Within DD-PBE0 on HSE06 geometries, N substituting for O next to N substituting for O in monoclinic zirconia (charge +3, spin 1/2, on the O site with 3 Zr at a mean 2.09 Å and the O site with 3 Zr at a mean 2.09 Å, about C1 symmetry, nucleus: Zr with 6 O at 2.04 to 2.26 Å and 1 N at 2.49 Å, 2.49 Å from the atom with the most spin) (remark: the isotropic part lacks core polarization) is found to have a ⁹¹Zr dipolar hyperfine term T (A∥ = a_iso + 2T) of -3.19 MHz.
Within optB86b-vdW, a 6-layer stack of MoS2 in AbA BcB AbA CaC BcB CaC stacking (sites lettered from the bottom, anions in capitals) (remark: not checked against measurements) is found to have a van der Waals gap between the facing atomic planes of layers 1 and 2 from the bottom of 3.037 angstrom, a van der Waals gap between the facing atomic planes of layers 2 and 3 from the bottom of 3.036 angstrom, a van der Waals gap between the facing atomic planes of layers 3 and 4 from the bottom of 3.035 angstrom, a van der Waals gap between the facing atomic planes of layers 4 and 5 from the bottom of 3.036 angstrom and a van der Waals gap between the facing atomic planes of layers 5 and 6 from the bottom of 3.038 angstrom.
H interstitial near the Si(001) interface with Al2O3 (0.8 Å into the Si from interface 1, the upper (001) face of Si against Al2O3, bonded to 1 O at charge +1, bonded to 1 Si at charge -1) was studied in HSE06 hybrid DFT (remark: one site in one model; its depth differs with its charge), where its integrated spin density in charge state +1 equals 0.00 Bohr magnetons, its length of the shortest bond formed by the H atom, with O, charge state +1 equals 0.975 angstrom and its intrinsic atomic orbital charge, H atom, q = +1 equals 0.39 e.
Within r2SCAN+rVV10, the reaction O-Ti(NMe2)3* + H2O → O-Ti(NMe2)2(OH)* + HNMe2 (co-reactant's ligand exchange; following O-H* + Ti(NMe2)4 → O-Ti(NMe2)3* + HNMe2; the grafted Ti is bonded to two O and one OH of the surface) on OH-terminated amorphous Ta2O5 (4.7 OH/nm²) (A = 1.27 nm² per surface cell) (remark: one patch of a glass that a learned potential made; other bonds change too) is found to have a Ti-O bond length of the newly formed bond in the product of 1.86 angstrom and a H-O bond length of the newly formed bond in the product of 0.98 angstrom.